Computed values

transition-state theory with Eckart tunneling on CCSD(T)//ωB97X-D3(BJ) gives the gas-phase abstraction SiBr4 + SiH3 → SiBr3 + SiH3Br (remark: this method's rates of abstraction were about tenfold off measurements; its basis overbinds saddles with such heavy atoms, so the barrier is probably too low) a log10 of the high-pressure-limit rate constant (cm³ molecule⁻¹ s⁻¹) at 100 °C of -18.6, a log10 of the high-pressure-limit rate constant (cm³ molecule⁻¹ s⁻¹) at 200 °C of -17.4, a log10 of the high-pressure-limit rate constant (cm³ molecule⁻¹ s⁻¹) at 300 °C of -16.6 and a log10 of the high-pressure-limit rate constant (cm³ molecule⁻¹ s⁻¹) at 400 °C of -16.1.